Simulation summary

Calculations on the LaOs₂/CdTe(001) interface with r2SCAN with HSE06 band edges (remark: this method failed its lab check) yield a φBn of -0.17 eV and a φBp of 1.41 eV.
Calculations on the olivine-type Mg₂SiO₄(100)–Sb(0001) interface with r2SCAN+rVV10 with HSE06 band edges yield a φBn of 4.23 eV.